DFT results

formula, symmetry, system, theory, remark, specific surface energy [J m⁻²]
CsClF, I4/mmm, "(110) surface, 9.0 Å film", vdW-DF2, doubtful: it includes the strain energy of another functional's geometry, 0.2
(100)-oriented tetragonal HfNb4N5 surface, No. 87, 7.0 Å slab, HISS, doubtful: it includes the strain energy of another functional's geometry, 2.1
(010)-oriented monoclinic PtPdTe2Se2 surface, No. 14, 13.0 Å slab, PET-MAD-S 1.6 (machine-learned potential), -, 0.3
(110)-oriented tetragonal Mn2GaGe surface, No. 107, 3.8 Å slab, HSE03, doubtful: it includes the strain energy of another functional's geometry, 0.9
(11-20)-oriented hexagonal aluminum diboride surface, No. 191, 9.0 Å slab, HSE06 hybrid DFT, doubtful: it includes the strain energy of another functional's geometry, 2.3
(0001)-oriented hexagonal NbRu3 surface, No. 194, 4.3 Å slab, HSEsol, doubtful: it includes the strain energy of another functional's geometry, 2.6
(010)-oriented orthorhombic copper indium sulfide surface, No. 33, 3.9 Å slab, HSE06 hybrid DFT, -, 0.4
Cd3S2Te, P3m1, "(11-20) surface, 10.7 Å film", PET-OMat-S (machine-learned potential), -, 0.2
(10-10)-oriented hexagonal Mg2RuGa surface, No. 194, 3.7 Å slab, r2SCAN meta-GGA, -, 1.3
(11-20)-oriented rhombohedral FeCoNi3 surface, No. 160, 6.1 Å slab, DFT (PBEsol), -, 2.7
(010)-oriented orthorhombic ordered Sn0.5Si0.5O2 surface, No. 65, 12.9 Å slab, r2SCAN meta-GGA, -, 1.4
(100)-oriented tetragonal CsCo2S2 surface, No. 139, 7.4 Å slab, r2SCAN meta-GGA, doubtful: it includes the strain energy of another functional's geometry, 0.6
(10-10)-oriented hexagonal La3IrNi2Sn3 surface, No. 189, 19.2 Å slab, DFT (PBEsol), -, 1.2
(001)-oriented tetragonal MgYGe surface, No. 139, 22.7 Å slab, HSE06 hybrid DFT, doubtful: it includes the strain energy of another functional's geometry, 0.9
(10-11)-oriented rhombohedral Ru4Ir surface, No. 166, 9.2 Å slab, r2SCAN meta-GGA, -, 3.2
BaCaCuO3, C2/m, "(100) surface, 6.2 Å film", DFT (PBEsol), -, 0.6
(100)-oriented tetragonal UIr2Ge2 surface, No. 129, 4.1 Å slab, r2SCAN meta-GGA, not the ground state; doubtful: it includes the strain energy of another functional's geometry, 1.3
(110)-oriented cubic MnFe2Ge surface, No. 216, 7.9 Å slab, DFT-LDA, doubtful: it includes the strain energy of another functional's geometry, 2.5
(100)-oriented monoclinic Pd8Au2Te surface, No. 12, 20.6 Å slab, HSE06 hybrid DFT, doubtful: it includes the strain energy of another functional's geometry, 1.4
(100)-oriented orthorhombic dimolybdenum nitride surface, No. 59, 7.2 Å slab, SevenNet-l3i5 (machine-learned potential), -, 2.1
SrMgAg2Zn2, P-3m1, "(10-10) surface, 11.7 Å film", r2SCAN meta-GGA, -, 1.0
(110)-oriented cubic Cs2NaTiCl6 surface, No. 225, 7.3 Å slab, r2SCAN meta-GGA, doubtful: the reference from which the result counts may be unsound, 0.2
(10-10)-oriented hexagonal NbNi2 surface, No. 194, 12.3 Å slab, HSE06 hybrid DFT, doubtful: it includes the strain energy of another functional's geometry, 2.3
KBaSb, P63/mmc, "(10-10) surface, 10.3 Å film", HSE06 hybrid DFT, doubtful: it includes the strain energy of another functional's geometry, 0.8
HfZrC, P3m1, "(11-20) surface, 6.5 Å film", HISS, doubtful: it includes the strain energy of another functional's geometry, 2.6
NbAu2, I4/mmm, "(001) surface, 6.0 Å film", r²SCAN+SOC, -, 1.2
(100)-oriented orthorhombic Si2CSn surface, No. 42, 9.2 Å slab, r2SCAN meta-GGA, -, 1.0
(110)-oriented cubic Na2LiCoH6 surface, No. 225, 4.9 Å slab, SOGGA, doubtful: it includes the strain energy of another functional's geometry, 0.6
(010)-oriented monoclinic Sr2IrGa2 surface, No. 12, 8.7 Å slab, PET-OMat-S (machine-learned potential), -, 0.7
(110)-oriented tetragonal Nb2RhCo surface, No. 123, 7.9 Å slab, r2SCAN meta-GGA, -, 2.5
(001)-oriented orthorhombic Ti2VSi6 surface, No. 21, 19.4 Å slab, DFT-LDA, doubtful: it includes the strain energy of another functional's geometry, 2.2
Ti4MoCo3, P4/mmm, "(110) surface, 4.3 Å film", HSE06 hybrid DFT, doubtful: it includes the strain energy of another functional's geometry, 2.2